DFT results

compound & symmetry & system & theory & remark & only stable charge [e] \\
\hline
rhombohedral Bi2Te3 & R-3m & S on Te's site, on the 6c site with 3 Bi + 2 Te neighbours at a mean 3.36 Å & DD-RSH-CAM & this method missed its lab check & 0.00 \\